Within transition-state theory on ωB97M-V//PBE0-D3(BJ), the gas-phase reaction SnH3(vinyl) → SnH4 + C2H2 (remark: not checked against measurements) is found to have a log10 k∞ (s⁻¹) at 200 °C of -25.1, a log10 k∞ (s⁻¹) at 300 °C of -18.3 and a log10 k∞ (s⁻¹) at 400 °C of -13.4.

A Ga atom (neighbours O at 1.77, 1.82, 1.85 and 1.88 Å; nearest metal Ga at 2.75 Å; 4.29 Å from the defect) at an O vacancy holding one H (charge 0; as H on metal; the missing O was bonded to 3 Ga; nearest metals Ga at 1.8 Å, Ga at 1.9 Å, Ga at 2.1 Å, Ga at 3.1 Å and Ga at 3.3 Å) in Ga2O3 with an amorphous structure was studied in LAK on r²SCAN geometries (remark: not checked against measurements; a learned potential made the glass; the isotropic part lacks core polarization; this form is never the stable one in HSE06), where its ⁶⁹Ga Fermi-contact hyperfine constant equals 50.7 MHz, its principal ⁶⁹Ga hyperfine coupling constant of smallest magnitude equals 48.2 MHz, its intermediate-magnitude principal value of the ⁶⁹Ga hyperfine tensor equals 49.5 MHz and its principal ⁶⁹Ga HFCC (largest in magnitude) equals 54.4 MHz.

Within DD-PBE0 on HSE06 geometries, antisite N on the Al sublattice (N_Al) in wurtzite AlN (charge +3, spin 1/2, about Cs symmetry, nucleus: Al with 4 N at 1.88 to 1.90 Å, 4.6 Å from the atom with the most spin, mean of 2 alike) (remark: the isotropic part lacks core polarization) is found to have an isotropic hyperfine parameter a for ²⁷Al of 5.54 MHz and a ²⁷Al dipolar hyperfine coupling b (A∥ = a_iso + 2b) of 1.21 MHz.

LiCu2Si (Fm-3m) (r2SCAN structure) was studied in PBEsol + Boltzmann transport with a constant mean free path (remark: the same calculation in r2SCAN missed its lab check), where its 295 K ordinary Hall coeff. (low field, − for electrons, + for holes) equals 1.59 ×10⁻¹⁰ m³/C.

Within LAK on r²SCAN geometries, an O atom (bonded to 3 In and 1 Zn; 3.10 Å from the defect) at interstitial H (charge -1; as H on metal; nearest metals In at 1.9 Å, In at 2.0 Å, In at 2.2 Å, In at 3.2 Å and Zn at 3.3 Å) in amorphous In-Zn oxide (In:Zn = 5:1) (remark: such values missed their lab check; a learned potential made the glass; usually not the lowest form at this charge) is found to have a ¹⁷O QCC (C_Q) of -1.63 MHz.

Within transition-state theory on HSE06-D3(BJ)//r²SCAN+rVV10, MoOCl4 adsorbed on amorphous Si2N2O (1.7 NH2/nm², 3.4 OH/nm², 3.4 NH/nm²) (1.18 nm² cell) (remark: not checked against measurements; one patch of a glass that a learned potential made; the slab has a lower form) is found to have an activation energy for molecular desorption from the Arrhenius equation at 250 °C of 1.14 eV, a decadic logarithm of the molecular desorption rate constant in s⁻¹ at 150 °C of 3.5, a decadic logarithm of the molecular desorption rate constant in s⁻¹ at 250 °C of 6.2, a decadic logarithm of the molecular desorption rate constant in s⁻¹ at 350 °C of 7.9 and a decadic logarithm of the molecular desorption rate constant in s⁻¹ at 450 °C of 9.1.

Within HSE06-D3(BJ)//r²SCAN+rVV10, the etch step Cl2(g) → 2 Cl (together on the site's own Si), with the surface's Ge-Si (the named bond) and Si-Cl parted (the first reaction of Cl2 near the Si-Ge back bond of (*Ge)(*Si)SiCl2; once the site has reacted with 1 Cl2) on Si0.5Ge0.5(100) 2×1 with a single Cl bonded to each dimer atom (1.22 nm² cell) (remark: not checked against measurements; includes the strain of a crowded layer; one random arrangement of the alloy) is found to have an energy of adsorption before the reaction step (negative if bound) of -0.22 eV and a reaction energy from the separated reactants to the product of -2.16 eV.

Within HSE06 on r²SCAN geometries, an O atom (bonded to 1 In and 2 Ga at 1.84 to 2.20 Å) in amorphous indium gallium zinc oxide with an atomic ratio of In:Ga:Zn = 2:1:3 (defect-free, quenched sample 1) (remark: such values missed their lab check; a learned potential made the glass) is found to have a ¹⁷O QCC (C_Q) of 4.03 MHz.

Within PBE0-D3(BJ)//ωB97X-D3(BJ), gaseous CH2(SiCl3)2 (name: bis(trichlorosilyl)methane) is found to have a vertical ionization potential of 10.85 eV and an adiabatic ionization energy (AIE) of 10.37 eV.

The reaction Zn* + 2 HCl(g) + CO(g) → Zn vacancy holding 2 H + ZnCl2(CO)(g) at a top Zn atom (originally bonded to 3 O) on pristine wurtzite ZnO(10-10) (1.34 nm² cell) was studied in ωB97M-V//r²SCAN+rVV10 (remark: not checked against measurements), where its overall reaction energy, normalized per atom removed equals -1.38 eV.

Ge dangling bond back-bonded to two Ge and one O near the GeO2/Ge(001) interface (0.9 Å into the Ge from interface 1, total charge 0, reaction: Ge-H + H′2 → Ge-H′ + HH′) was studied in HSE06 (remark: one path at one site in one model; an end point may not be fully relaxed; more than one step, with one saddle converged; not checked against measurements), where its energy of the transition state with respect to a lone neutral passivated site and a free H2 molecule equals 2.99 eV.

An O atom (bonded to 1 In and 2 Ga; 3.92 Å from the defect) at an O vacancy holding two H (charge +2; as one H on metal and a hydroxyl; the missing O was bonded to 1 In, 1 Ga and 2 Zn; nearest metals Ga at 1.7 Å, Zn at 2.1 Å, Zn at 2.3 Å, In at 2.8 Å and Ga at 3.5 Å) in amorphous indium gallium zinc oxide with an atomic ratio of In:Ga:Zn = 1:3:2 was studied in r²SCAN (remark: such values missed their lab check; a learned potential made the glass), where its ¹⁷O QCC (C_Q) equals 5.04 MHz and its quadrupole asymmetry parameter η equals 0.53.

Within HSE06, the Se-vacancy pair (Se_Si–Va_Si) in c-Si (charge -1, spin 1/2, about Cs symmetry, nucleus: Si with 4 Si at 2.36 to 2.38 Å, 6.22 Å from the atom with the most spin, mean of 2 alike) (remark: sensitive to the k-mesh) is found to have a local spin population from Voronoi analysis of 0.015 electrons, a s-projected spin magnetization within the atom's PAW sphere of 0.002 electrons, a p contribution to the site's PAW-sphere spin magnetisation of 0.006 electrons and a d-orbital spin population in the atom's PAW sphere of 0.001 electrons.

Within optB88-vdW//r²SCAN+rVV10, the reaction MoCp2H2 → MoH(C5H5)2* + H* (MoCp2H2 = bis(cyclopentadienyl)dihydridomolybdenum) at a full inhibitor layer of acetylacetone (enol) (bound by Hacac → C5H7O2* + ½ H2; 2.7 per nm²), less one molecule per cell, on bare W(110) (1.48 nm² cell) (remark: not checked against measurements) is found to have a ΔEr for forming the adsorbed products from the non-interacting reactants of -2.34 eV.

the gas-phase dissociative ionization e⁻ + RhMe(CO) → RhMe⁺ + CO + 2 e⁻ was studied in CCSD(T)//ωB97X-D3(BJ) (remark: not checked against measurements; some of this molecule's thresholds have a large triples correction; spin-contaminated), where its thermochemical threshold at 0 K equals 10.03 eV.

A top In atom (originally bonded to 3 O and 3 F) carrying 3 Cl (the surface has 3 F fewer) on fluorinated bixbyite In2O3(111), F areal density 3.4 × 10¹⁴ cm⁻² (1.78 nm² cell) was studied in r²SCAN+rVV10 (remark: a state may be metastable), where its Bader net atomic charge (NAC) of In equals 1.85 e, its total Bader charge of the ligands equals -1.85 e, its outward shift of the In atom equals 0.05 Å, its minimum bond length of the In atom to the surface equals 2.10 Å and its remaining back-bond count of the In atom to the surface equals 3.

Within rev-vdW-DF2, the reaction NH3* + Cl* → NH2* + HCl* on Si-terminated PtSi(011) (axes b < a < c) (remark: not checked against measurements) is found to have an energy change of the surface reaction, each species adsorbed on its own of 1.34 eV.

Within r²SCAN-D4//ωB97X-D3(BJ), the gas-phase reaction SiCl(CH3)3 + cyclo[OSiH2OSiH2OSiH2OSiH2] → Si(CH3)3(OSiH2OSiH2OSiH2OSiH2Cl) (second reactant: a molecular model of a siloxane ring of four Si; surface modeled: silica) (remark: not checked against measurements) is found to have an activation enthalpy at 298 K relative to the separated reactants on the singlet surface of 138.8 kJ/mol.

Within transition-state theory on r²SCAN+rVV10, tetrakis(dimethylamido)zirconium adsorbed on a full inhibitor layer of bis(dimethylamino)dimethylsilane (bound by SiMe2(NMe2)2 → SiC4H12N* + C2H6N*; 1.1 per nm²), less one molecule per cell, on clean TiN (100) facet (1.78 nm² cell, gas at 10 Pa) (remark: not checked against measurements; its electronic state is in doubt; with estimated vibrations) is found to have a log10 θeq of the intact molecule at 250 °C, neglecting reactions of 0.0.

Within optB88-vdW//rev-vdW-DF2, the reaction MoCp(NO)* → Mo(Cp)* + NO* on Mo(321) (remark: this method puts whole depositions too far uphill) is found to have an energy change of the surface reaction, each species adsorbed on its own of 0.15 eV.

the reaction HCOOH* → HCO* + OH* on Rh(111) precovered with 9.9 CO per nm² (1.01 nm² cell) was studied in r²SCAN+rVV10//rev-vdW-DF2 (remark: the same calculation in rev-vdW-DF2 missed its lab check on clean surfaces' barriers; the barrier may be too high, as the path starts above the reactants' lowest state; the slab's lower magnetic state isn't used; the clean surface's value is doubtful), where its transition-state energy relative to that on the clean surface, both referenced to the gas phase equals 0.72 eV.

Within r²SCAN, a Ga atom (bonded to 4 O; 3.70 Å from the defect) at interstitial H (charge +1; as a hydroxyl; nearest metals Zn at 2.4 Å, Zn at 2.4 Å, Zn at 2.4 Å, Ga at 2.4 Å and In at 2.7 Å) in amorphous InGaZnO4 of low density (5.53 g/cm³) (remark: not checked against measurements; a learned potential made the glass; without the cell's charged background, about 0.2 eV higher per unit of positive charge; with the core hole its sign may differ) is found to have a Ga 1s binding energy shift without final-state effects, relative to the Ga average in the defect-free film of 0.21 eV and an initial-state gallium 1s core-electron binding energy minus that of the same atom without the defect of -0.01 eV.

Within r²SCAN, P at the Ti position (P_Ti) in tetragonal PbTiO3 (P4mm) is found to have a number of unpaired electrons in the +1 charge state of 0.0, a number of unpaired electrons in the 0 charge state of 1 and a number of unpaired electrons in the -1 charge state of 0.0.

CoAl (Pm-3m) was studied in PBEsol (remark: not checked against measurements), where its bulk Sharvin conductance per unit area in the [110] direction at 300 K equals 0.436 ×10¹⁵ S/m².

amorphous indium gallium zinc oxide (In:Ga:Zn = 2:1:2 in atomic ratio) with interstitial oxygen (at a site where it rests at charge 0 as a peroxide ion, with O bonded to Ga at 1.88 Å, Zn at 2.01 Å, and O bonded to In at 2.12 Å, Zn at 2.16 Å, In at 2.50 Å, Fermi level at the conduction band minimum, against ½O2) was studied in HSE06 (remark: a learned potential made the glass; not checked against measurements, and a related check on crystals missed; one site in one model), where its E_form, charge state 0 equals 1.01 eV and its E_form, charge state -2 equals -0.63 eV.

Within r²SCAN+rVV10, monoclinic P21/c ZrO2 doped with 6.25% Ti on the cation sites (clamped to the polar phase's (111) plane at +1% biaxial strain, in its own lowest orientation, one quasi-random Zr30Ti2O64 cell) is found to have a crystal volume per cation-sublattice site of 33.18 Å³ and a mean in-plane stress (tensile positive) of -4.5 GPa.

Within B3LYP-D4/C-PCM, the first intermediate in HF-induced Si–Ge bond rupture in water for a SiH(GeH3)F–GeH3 cluster representing SiGe (3 further explicit waters, etchant at 1 mol/L, associative path; at this point: adduct) is found to have a length of the Si–Ge bond to the leaving group of 2.399 Å.

single Al atom on defective monolayer h-BN (divacancy, free-standing) (where it lands, in a periodic sheet of 70 atoms) was studied in r²SCAN+rVV10, where its highest occupied eigenvalue aligned to the electrostatic vacuum potential on the atom's side equals -4.36 eV and its lowest unoccupied level relative to vacuum on the atom side equals -2.66 eV.

a free-standing (101) slab of tetragonal (P42/nmc) Hf0.5Zr0.5O2 with 5 cation layers (indexed on a 3.6 × 3.6 × 5.2 Å cell, Hf and Zr in alternate planes, with 2 × (O replaced by 2 F) on each face per 45 Å² cell) was studied in one-shot HSE06 on r²SCAN+rVV10 orbitals and geometries (remark: this method missed its lab check; the k-mesh can miss a band edge), where its IE from the bulk valence band edge (higher-E_vac face) equals 9.88 eV and its E_vac − E_VBM(bulk) on the side with the lower vacuum level equals 9.85 eV.

The reaction O-H* + HfCpCl3 → O-Hf(C5H5)Cl2* + HCl (HfCpCl3 = trichloro(cyclopentadienyl)hafnium) on amorphous Al2O3 with 7.2 OH per nm² (1.11 nm² cell, gas at 10 Pa) was studied in transition-state theory on optB88-vdW//r²SCAN+rVV10 (remark: r2SCAN+rVV10 missed its lab check on sticking probabilities; a higher saddle may lie on the way; a lower path may exist; includes a surface proton's move; one patch of a glass that a learned potential made; other bonds change too; the slab has a lower form; with estimated vibrations), where its lg(r_net / s⁻¹) per site, competing pathways excluded, T = 150 °C equals 4.0, its lg(r_net / s⁻¹) per site, competing pathways excluded, T = 250 °C equals 4.1, its lg(r_net / s⁻¹) per site, competing pathways excluded, T = 350 °C equals 4.1 and its lg(r_net / s⁻¹) per site, competing pathways excluded, T = 450 °C equals 4.0.

a 5-layer stack of WSe2 in AbA BcB CaC AcA CbC stacking (sites lettered from the bottom, anions in capitals) was studied in r²SCAN+rVV10, where its vertical distance between the adjacent surface atomic planes of layers 1 and 2, counted from the bottom equals 3.278 Å, its vertical distance between the adjacent surface atomic planes of layers 2 and 3, counted from the bottom equals 3.271 Å, its vertical distance between the adjacent surface atomic planes of layers 3 and 4, counted from the bottom equals 3.259 Å and its vertical distance between the adjacent surface atomic planes of layers 4 and 5, counted from the bottom equals 3.280 Å.

a Rh monomer on bare GaAs(110) (including any reaction with the surface) was studied in rev-vdW-DF2 (remark: the same calculation in r2SCAN+rVV10 missed its lab check; it reacts with the surface, and a lower structure may well be missing), where its −E_ads, relative to the free atom (positive for stable adsorption) equals 4.83 eV.